Computed values

crystal & symmetry & functional & remark & net magnetic moment μ [μ_B/atom] \\
\hline
RuMn₂P & P4/mmm, tetragonal & r2SCAN & - & 0.0 \\
Cr₂TeO₆ & P3̄1m, trigonal & r²SCAN+rVV10 & - & 0.0 \\
Sn₂CaAs₂ & R3̄m, rhombohedral & r²SCAN+rVV10 & - & 0.0 \\
ScZnO₂ & P2/m, monoclinic & r2SCAN & - & 0.0 \\
NiNa₆O₄ & Cmc2₁, orthorhombic & r²SCAN+U & the magnetic order is undecided & 0.2 \\
FeRu6Sn14 & Im-3m & r2SCAN & - & 0.0 \\
Ge₂SiO₆ & P4̄2₁m, tetragonal & r2SCAN & - & 0.0 \\
wurtzite CdTe & P6₃mc, hexagonal & HSE06+D3 & - & 0.0 \\
PtAg₃SbTe₄ & Pc, monoclinic & r²SCAN+rVV10 & - & 0.0 \\
Fe₃Ta & Cmcm, orthorhombic & r2SCAN & - & 1.4 \\
SnGaF₇ & C222₁, orthorhombic & r²SCAN+U+rVV10 & - & 0.0 \\
GaY₂P₃ & Imm2, orthorhombic & r²SCAN+rVV10 & - & 0.0 \\
Sn₂Au₇C & P3̄, trigonal & r2SCAN & - & 0.0 \\
WNbGaS₅ & P6₃mc, hexagonal & r²SCAN+rVV10 & - & 0.0 \\
CoK₂O₃ & Cmce, orthorhombic & r2SCAN & - & 0.0 \\
YGaMoO6 & Pna21 & r²SCAN+rVV10 & - & 0.0 \\
NiY₂SrO₅ & Pnma, orthorhombic & r²SCAN+U & - & 0.0 \\
CaSO₄ & P3₁21, trigonal & r2SCAN & - & 0.0 \\
MoNbGaO₇ & Pna2₁, orthorhombic & r²SCAN+rVV10 & - & 0.0 \\
ThFe4Al8 & I4/mmm & r2SCAN & - & 0.0 \\
Bi₂Ta₂O & P4/nmm, tetragonal & r²SCAN+rVV10 & - & 0.0 \\
Mn₂Y₂Te₅ & Immm, orthorhombic & r²SCAN+rVV10 & - & 0.0 \\
Al₂ZnCo₃ & P4/mmm, tetragonal & PBEsol & - & 0.0 \\
CO₂ & P4₂/mnm, tetragonal & optB86b-vdW & - & 0.0 \\
Fe4Ni2Pt & I41/amd & r2SCAN & - & 1.9 \\
HfMnLaO₅ & Cc, monoclinic & r²SCAN+U & - & 0.5 \\
Ba2GaO3 & P-1 & r2SCAN & - & 0.0 \\
TiMnSrN₃ & C2/m, monoclinic & r2SCAN & - & 0.0 \\
Cu2HfO5 & P21/m & r2SCAN & - & 0.0 \\
BaTeO₆S & P2₁, monoclinic & r2SCAN & - & 0.0 \\
InGeO & Cmme & r2SCAN & - & 0.0 \\
W3S7 & P2 & r²SCAN+rVV10 & - & 0.0 \\